DFT results

ZnPb2O2BrCl (Cm); HSE (remark: doubtful: it includes the strain energy of another functional's geometry); mixing energy relative to Pb2ZnO2Br2 and Pb2ZnO2Cl2 in the C2/m structure: 1.309 meV/atom